compound & case & theory & remark & result \\
\hline
a-In-Zn-O (cation ratio In:Zn = 1:5) & O atom (bonded to 4 Zn; 3.98 Å from the defect) at interstitial H (charge -1; as a hydroxyl; nearest metals Zn at 2.5 Å, Zn at 2.5 Å, Zn at 2.6 Å, Zn at 2.7 Å and In at 2.9 Å) & HSE06 on r2SCAN geometries & such values missed their lab check; a learned potential made the glass; it may ionize in a larger cell; metals trap two of the electrons, and in HSE06 such forms are almost never as stable as charge +1; includes a lasting rearrangement of the glass & quadrupole coupling C_Q of ¹⁷O -1.72 MHz \\
a-In-Ga-O (cation ratio In:Ga = 2:1) & O atom (bonded to 3 In and 1 Ga at 1.93 to 2.26 Å), undefected host, quenched structure no. 3 & LAK on r2SCAN geometries & such values missed their lab check; a learned potential made the glass & quadrupole coupling C_Q of ¹⁷O 2.75 MHz \\
amorphous Ga-Zn oxide (Ga:Zn = 1:5) & O atom (bonded to 4 Zn; 2.69 Å from the defect) at an O vacancy with one H 2.1 Å away (charge -1; as H on metal; the missing O was bonded to 1 Ga and 2 Zn; the metals nearest to the vacant site are Ga at 1.4 Å, Zn at 1.7 Å, Zn at 1.7 Å, Zn at 2.9 Å and Ga at 3.2 Å) & LAK on r2SCAN geometries & such values missed their lab check; a learned potential made the glass; metals trap two of the electrons, and in HSE06 such forms are almost never as stable as charge +1; the sign means little, as η is near 1 & quadrupole coupling C_Q of ¹⁷O 1.64 MHz \\
a-InGaZnO (In:Ga:Zn = 1:4:1) & O atom (bonded to 3 Ga and 1 Zn; 2.97 Å from the defect) at an O vacancy holding one H (charge -1; as H on metal; the missing O was bonded to 1 In, 2 Ga and 1 Zn; nearest metals Zn at 2.1 Å, In at 2.2 Å, Ga at 2.2 Å, Ga at 2.8 Å and Zn at 3.1 Å) & r2SCAN & such values missed their lab check; a learned potential made the glass; it may ionize in a larger cell; metals trap two of the electrons, and in HSE06 such forms are almost never as stable as charge +1 & quadrupole coupling C_Q of ¹⁷O -3.47 MHz; field-gradient asymmetry η 0.32 \\